monoclinic SnTe5 in P2/m; HSE06 hybrid DFT; theoretical electronic band gap: 0.00 eV
tetragonal Zn4O3S in I-42m; DD-r²SCANH with spin-orbit coupling; theoretical electronic band gap: 2.96 eV
tetragonal Ba16Zr7RuO32 in P4/mmm; r²SCAN0; theoretical electronic band gap: 3.51 eV
monoclinic SnGe2O6 in C2/c; HSE06 hybrid DFT; theoretical electronic band gap: 4.29 eV